formula; symmetry; case; method; remark; result
RaMnTeO6; P312, No. 149; -; HSE06; -; "computed widest gap near the Fermi level 3.839 eV; computed gap between filled and empty levels 3.839 eV; largest spin moment on one atom 2.772 μB"
La4RuAu(010) surface; C2/c, No. 15; 12.7 Å thin film; vdW-DF2; -; work function 2.19 eV
GdCu; -; film, in (110) orientation,, about 12 Å thick, with magnesium in place of the outermost copper; PBEsol; -; "density of states within about 0.2 eV of the Fermi level 1.180 states/eV per atom; spin polarisation near the Fermi level 6.13 %; largest spin moment on one atom 7.160 μB"
FePdP; P4/nmm; (100) surface, 5.4 Å film; LDA; -; magnetic moment 0.59 μB/atom
KRhF6; R-3m; (11-20) surface, 3.8 Å film; HSE06; -; largest spin moment on one atom 1.373 μB
LaIr2Ga2(100) surface; P4/nmm, No. 129; 8.5 Å thin film; r2SCAN; -; "mean distance to the nearest neighbour 2.586 Å; distance between the film's outermost nuclei 6.849 Å; shortest distance between two atoms 2.447 Å"
La3RhPt2In3; P-62m, No. 189; -; PBEsol; -; bulk modulus 97 GPa
Fe2HfF8; I-42m, No. 121; -; PBEsol; -; bulk modulus 120 GPa
Sr2Pd4As3; I-4m2; (100) surface, 4.3 Å film; r2SCAN; -; "mean distance to the nearest neighbour 2.589 Å; distance between the film's outermost nuclei 3.301 Å; shortest distance between two atoms 2.401 Å"
TaNb2Mo3; Cmm2; (010) surface, 11.4 Å film; PBEsol; -; density of states within about 0.2 eV of the Fermi level 0.887 states/eV per atom
Au4InPbSb2; Fmmm; -; PET-OMat-S (machine-learned potential); -; volume 24.6 Å³/atom
InGaAlP3; Cc; (010) surface, 5.9 Å film; GW (G₀W₀@PBEsol); -; computed band gap 1.71 eV
NbVP8; C2; -; PBEsol; -; "density of states within about 0.4 eV of the Fermi level 0.426 states/eV per atom; energy of mixing from VP4 and NbP4 in the C2/c structure 14.79 meV/atom"
La5SnTe4(100) surface; I4/m, No. 87; 10.2 Å thin film; mBEEF; doubtful: it includes the strain energy of another functional's geometry; surface energy 0.64 J/m2
Ru5Co2(11-20) surface; R-3m, No. 166; 6.6 Å thin film; r2SCAN; doubtful: it includes the strain energy of another functional's geometry; surface energy 2.73 J/m2
Hf4ZrC5; I4/m; (110) surface, 10.3 Å film; PBEsol; -; surface energy 2.96 J/m2
CsZn4P3; P4/mmm, No. 123; germanium substituting for phosphorus (8-fold site), 1 out of 12; PET-OMat-S (machine-learned potential); -; substitution energy 1.05 eV
CoPt2Al; I4/mmm, No. 139; germanium substituting for aluminum, 1 out of 8; PBEsol; -; "lattice constant a 3.872 Å; lattice constant c 7.223 Å; mean distance from the doped site to its 12 nearest neighbours 2.689 Å; change in volume per atom 0.259 %"
RuPdP(110) surface; F-43m, No. 216; 9.8 Å thin film; PBEsol; -; surface energy 1.83 J/m2
Sc6AgTe2(10-10) surface; P-62m, No. 189; 20.2 Å thin film; HSE06; -; density of states within about 0.2 eV of the Fermi level 0.744 states/eV per atom
LaIrSiP; P4/nmm, No. 129; neutral vacant phosphorus site, 32-atom supercell; HSE06; -; density of states within about 0.4 eV of the Fermi level 0.289 states/eV per atom
YNi3Si3; I4/mmm, No. 139; -; LDA; -; density of states within about 0.4 eV of the Fermi level 0.378 states/eV per atom
Ga4AsP2Bi; P-42m; -; SG4; -; bulk modulus 66 GPa
Au6AgSn; P-6m2, No. 187; -; vdW-DF2; -; density of states within about 0.4 eV of the Fermi level 0.266 states/eV per atom